Crystal & Symmetry & System & Functional & Result \\
\hline
ZrZnTe₃ & C2/m & - & r²SCAN+rVV10 & calculated density 5.86 g cm⁻³; ΔE vs. competing phases 85 meV per atom; cohesive energy (E_coh) 3.80 eV per atom \\
SnMo₂SrAs₆ & P-1 & treated as non-magnetic & r²SCAN & calculated density 6.50 g cm⁻³; cohesive energy (E_coh) 3.74 eV per atom; N(E_F) 0.249 per eV per atom \\
Zr₃BN₅ & P2₁/c & - & r²SCAN & calculated density 5.32 g cm⁻³; ΔE vs. competing phases 55 meV per atom; cohesive energy (E_coh) 6.90 eV per atom \\
Nb₄AgNaBr₄F₂₄ & P-1 & - & rev-vdW-DF2 & calculated density 3.55 g cm⁻³; ΔE vs. competing phases 32 meV per atom \\
Sn₂Pb₃GeTe₆ & P3m1 & treated as non-magnetic & r²SCAN+rVV10 & calculated density 7.32 g cm⁻³; cohesive energy (E_coh) 3.27 eV per atom \\
MnCuZnP2 & C2/m & - & r²SCAN+rVV10 & calculated density 5.18 g cm⁻³; ΔE vs. competing phases 93 meV per atom; cohesive energy (E_coh) 3.54 eV per atom; N(E_F) 0.26 per eV per atom \\
KCsTe & P6₃ & - & SCAN & calculated density 3.65 g cm⁻³ \\
CuAcO₂ & R-3m & - & r²SCAN+rVV10 & calculated density 6.84 g cm⁻³; ΔE vs. competing phases 71 meV per atom; cohesive energy (E_coh) 5.88 eV per atom \\